Simulation summary

am-InGaZnO4, O atom (bonded to 1 In and 3 Zn at 2.01 to 2.30 Å), pristine structure from quench run 7 | HSE06 on r²SCAN geometries (remark: such values missed their lab check; a learned potential made the glass) | ¹⁷O QCC (C_Q) 3.10 MHz
TiO2 with a rutile-type crystal structure, single-domain P42/mnm phase at 0 K, (001) thin film with 0% in-plane biaxial strain, axes as in undistorted rutile, a ≤ b, strain held fixed | r²SCAN+rVV10 with PBEsol's Born charges and ε∞ (remark: this method missed its lab check; functionals disagree over twofold along one direction; undoped rutile TiO2 comes out much too soft) | average static permittivity ⟨ε_s⟩ 326 | out-of-plane ε(0) 441 | total (electronic + ionic) dielectric constant along a 268 | b-axis static dielectric constant 268 | ε_c(0) 441